First-principles data

| compound | symmetry | system | functional | remark | result |
|---|---|---|---|---|---|
| orthorhombic TiSi2 | Fddd | random distribution of Zr on the Ti sublattice, Ti-site fraction 74%, overall site fraction 24.8/100 | GGA-PBEsol | - | density 4.83 g/cm³; volume change from the perfect crystal with as many sites (uncertain by 0.5 points or more) 13.3 % |
| Al | Fm-3m | randomly placed W atoms on Al sites, 5.8 per 100 lattice sites | GGA-PBEsol | - | density 3.76 g/cm³; volume change from the perfect crystal with as many sites (uncertain by 0.5 points or more) -1.9 % |
| solid Cd(C12H28NP2Te2)2 (C12H28NP2Te2 has SMILES CC(C)P(=[Te])(N=P([Te-])(C(C)C)C(C)C)C(C)C) | - | molecular crystal, SG P-1, 4 f.u./primitive cell | rev-vdW-DF2 | - | density 1.916 g/cm³ |
| solid Sr(C2H12B2N)2(dme) (C2H12B2N has SMILES [BH3-][N+]([BH3-])(C)C) | - | molecular crystal, space group P-1, Z = 4 in the primitive cell, hypothetical structure based on the Ca analogue | rev-vdW-DF2 | - | density 1.132 g/cm³ |
| monoclinic Hf0.5Zr0.5O2 (P21/c) alloyed with Sc and W at 12.5% and 6.25% of the metal sites, respectively | - | no applied stress, one SQS realization with cell contents Hf13Zr13Sc4W2O64 | r2SCAN+rVV10 | - | density 7.703 g/cm³; effective polar phonon frequency 344 cm-1 |
| orthorhombic NiSi | Pnma | random distribution of Rh on the Ni sublattice, Ni-site fraction 24%, overall site fraction 12.0/100 | GGA-PBEsol | a cell changed shape, which a film might not allow | density 6.56 g/cm³; volume change from the perfect crystal with as many sites (uncertain by 0.5 points or more) 4.2 % |
| cubic Mo | Im-3m | random distribution of F on the Mo sublattice, N_defects/N_sites = 12.0/100 | GGA-PBEsol | the lattice partly rebuilt itself on relaxing | density 9.61 g/cm³; volume change from the perfect crystal with as many sites (uncertain by 0.5 points or more) -1.5 % |
| monoclinic (P21/c) ZrO2 with Y on 12.5% of the cation sites and compensating vacancies on 3.12% of the O sites | - | clamped to the polar phase's (001) plane at -2% biaxial strain, in its own lowest orientation, one quasi-random Zr28Y4O62 cell | r2SCAN+rVV10 | - | density 5.835 g/cm³; effective polar phonon frequency 355 cm-1 |
| amorphous Cu60Zr40 | - | - | r²SCAN | not checked against measurements; a learned potential made the glass | density 7.67 g/cm³; rough bulk modulus 130 GPa |
| tetragonal (P42/nmc) ZrO2 co-doped with 6.25 at.% Mg and 12.5 at.% Nb (cation basis) | - | no applied stress, one SQS realization with cell contents Zr26Nb4Mg2O64 | r2SCAN+rVV10 | - | density 5.941 g/cm³; effective polar phonon frequency 198 cm-1 |
| solid Cu(hfac)2(C4H4N2) (C4H4N2 has SMILES c1cncnc1) | - | molecules joined by long bonds, space group I41cd, 8 formula units per primitive cell | rev-vdW-DF2 | - | density 2.000 g/cm³; lattice constant a 18.337 Å; lattice constant c 22.038 Å |
| wurtzite GaN with Zn on 25% of the cation sites and Ge on 25% of the cation sites | - | stress-free, one quasi-random Ga24Zn12Ge12N48 cell | r2SCAN+rVV10 | - | density 6.090 g/cm³; effective polar phonon frequency (perpendicular to c) 524 cm-1; effective polar phonon frequency (along c) 514 cm-1 |
| tetragonal (P42/nmc) Hf0.5Zr0.5O2 co-doped with 3.12 at.% Ca and 6.25 at.% Ta (cation basis) | - | no applied stress, one SQS realization with cell contents Zr15Hf14Ta2CaO64 | r2SCAN+rVV10 | the tetragonal cell is distorted, and is tetragonal only on average | density 8.215 g/cm³; effective polar phonon frequency 260 cm-1 |
| CuAl2 | I4/mcm | randomly placed Ge atoms on Al sites, 6.2 per 100 lattice sites, or 9% of the Al sites | GGA-PBEsol | - | density 4.80 g/cm³; volume change from the perfect crystal with as many sites (uncertain by 0.5 points or more) 0.4 % |
| W | Im-3m | randomly placed S atoms on W sites, 3.0 per 100 lattice sites | GGA-PBEsol | - | density 19.2 g/cm³; volume change from the perfect crystal with as many sites (uncertain by 0.5 points or more) -0.3 % |